formula & symmetry & case & method & remark & result \\
\hline
NbSi2 & P6_222, hexagonal & Si randomly substituted for Nb, 5.8 per 100 lattice sites, or 17% of the Nb sites & DFT (PBEsol) & many defects may have changed form on relaxing & shortest distance from Nb to the nearest Nb 3.16 Å; shortest distance from Nb to the nearest Si 2.52 Å; shortest distance from Si to the nearest Si 2.34 Å \\
Al3Nb & I4/mmm & randomly placed Al vacancies, D022 structure, 3.1 per 100 lattice sites, or 4% of the Al sites & DFT (PBEsol) & - & shortest distance from Nb to the nearest Nb 3.73 Å; shortest distance from Nb to the nearest Al 2.63 Å; shortest distance from Al to the nearest Al 2.64 Å \\